According to DFT (r2SCAN), As4In7N2P (Imm2, No. 44) (under 4.5 GPa) has a first-shell As bond distance (max.) of 2.560 Å and a volume change of -5.287 %.

At the DFT (r2SCAN) level, AlAs4Ga5N2 (Cm, No. 8) (-1.5% uniaxial strain parallel to [001]) shows a first-shell As bond distance (max.) of 2.496 Å and a mean transverse strain ε_trans of 0.396 %.

According to DFT (r2SCAN), Al3As6BGa2 (Cm, No. 8) ((010) in-plane biaxial strain of +2.4%) has a first-shell As bond distance (max.) of 2.603 Å and an out-of-plane strain ε⊥ for the (010) orientation of -1.145 %.

According to hybrid DFT (HSE06), As3PRu2 (Pm, No. 6) ((001) in-plane biaxial strain of -1.2%) has a first-shell As bond distance (max.) of 2.484 Å and an out-of-plane strain ε⊥ for the (001) orientation of 0.458 %.

According to DFT (r2SCAN), AsPd2 (Cmc21, No. 36) ((001) in-plane biaxial strain of -1.2%) has a first-shell As bond distance (max.) of 2.846 Å and an out-of-plane strain ε⊥ for the (001) orientation of 1.209 %.

According to DFT (r2SCAN), As3In8Sb5 (C222, No. 21) (-2.4% uniaxial strain parallel to [100]) has a first-shell As bond distance (max.) of 3.139 Å and a mean transverse strain ε_trans of 0.741 %.

At the DFT (r2SCAN) level, chromium diarsenide (Pnn2, No. 34) (under 10 GPa) shows a first-shell As bond distance (max.) of 2.471 Å and a volume change of -8.294 %.

At the DFT (r2SCAN) level, As5Ga3In2 (Imm2, No. 44) ((001) in-plane biaxial strain of +2%) shows a first-shell As bond distance (max.) of 2.656 Å and an out-of-plane strain ε⊥ for the (001) orientation of -1.965 %.

At the DFT (r2SCAN) level, As3GaIn4Sb2 (Imm2, No. 44) ((010) in-plane biaxial strain of +0.75%) shows a first-shell As bond distance (max.) of 2.914 Å and an out-of-plane strain ε⊥ for the (010) orientation of -0.356 %.

According to DFT (r2SCAN), As4Ba3Bi (Immm, No. 71) (+1.5% uniaxial strain parallel to [001]) has a first-shell As bond distance (max.) of 2.446 Å and a mean transverse strain ε_trans of -0.443 %.

At the hybrid DFT (HSE06) level, As2NaO7Sc (C2, No. 5) ((001) in-plane biaxial strain of -1%) shows a first-shell As bond distance (max.) of 1.752 Å and an out-of-plane strain ε⊥ for the (001) orientation of 0.977 %.

At the DFT (r2SCAN) level, As6Ge3Mg4P2Si (P1, No. 1) (-1.5% uniaxial strain parallel to [001]) shows a first-shell As bond distance (max.) of 2.621 Å and a mean transverse strain ε_trans of 0.499 %.

According to DFT (r2SCAN), Ga6As3P2Sb (Cm) (+3% uniaxial strain along [001]) has a first-shell As bond distance (max.) of 2.617 Å and a mean transverse strain ε_trans of -0.609 %.

According to hybrid DFT (HSE06), B4BiAsSb2 (Amm2) (+1.6% biaxial strain in the (001) plane) has a first-shell As bond distance (max.) of 2.217 Å and an out-of-plane strain ε⊥ for the (001) orientation of -0.945 %.

At the DFT (r2SCAN) level, AlAsIn3N3 (Pm, No. 6) ((100) in-plane biaxial strain of +2.4%) shows a first-shell As bond distance (max.) of 2.598 Å and an out-of-plane strain ε⊥ for the (100) orientation of -1.516 %.

According to HSE06+D3, AsS2Sb2 (C2/m, No. 12) ((100) in-plane biaxial strain of +1.5%) has a first-shell As bond distance (max.) of 2.692 Å and an out-of-plane strain ε⊥ for the (100) orientation of -0.920 %.